Calculated properties

* trigonal Al4B2P5Sb in P3m1: HSE06 (remark: doubtful) N(E) within ~0.4 eV of E_F 0.077 states/eV per atom
* monoclinic Ag2GeS3 in Cc: SOGGA (remark: doubtful: the gap is so narrow that the bands may be inverted) electron effective mass 0.08 m_e
* YZn2Ga2 in I4/mmm: GGA-PBEsol formation energy per atom -0.45 eV/atom
* tetragonal BaCa2InO4F in I4/mcm, on the lattice of BaCa2GaO4F: r²SCAN electron effective mass 0.51 m_e